| compound | symmetry | case | method | result |
|---|---|---|---|---|
| orthorhombic AlY4S3 | Cmmm | Vac_{Y}^{×} (next to 2 Al and 4 S), cell size N_atoms = 32 | HISS | density of states within about 0.4 eV of the Fermi level 0.255 states/eV per atom |
| cubic GaCuY2 | Fm-3m | (110)-oriented surface, 12.3 Å slab | HSE06 | theoretical band gap 0.00 eV |
| rhombohedral Sn3Ge2SiN8 | R3m | C_{N} (site 1 of 4), substitution level 1/32 | MACE-MPA-0 (machine-learned potential) | substitution energy 2.23 eV |
| orthorhombic MoTa3AsP3 | Amm2 | vanadium atom occupying a molybdenum lattice site, 16.7% V doping | PBEsol | density of states within about 0.4 eV of the Fermi level 0.318 states/eV per atom |
| Sn2Ca | - | (10-10)-cut slab, thickness of about 12 Å, with substitution of the outermost Sn by Ge | HSE06 | theoretical band gap 0.00 eV |
| tetragonal In2PdRhLa | P4/nmm | (100)-oriented surface, 9.1 Å slab | r2SCAN | surface energy 0.87 J/m² |
| orthorhombic Pd3Co3Fe | Imm2 | - | PET-OMat-S (machine-learned potential) | bulk modulus 158 GPa |
| monoclinic VNbTa3 | C2/m | - | HSE06 | density of states within about 0.4 eV of the Fermi level 1.067 states/eV per atom |